Calculated properties

compound; system; theory; remark; ⁵³Cr quadrupole coupling constant [MHz]; EFG asymmetry (Vxx − Vyy)/Vzz
4H-SiC; Cr atom occupying a Si lattice site (CrSi), 4H polytype, charge -2, spin 2, on the quasi-cubic site of Si, about C3v symmetry, nucleus: Cr with 4 C at 2.05 to 2.07 Å, part of the defect and with the most spin; hybrid DFT (HSE06); not checked against measurements; -42.6; 0.00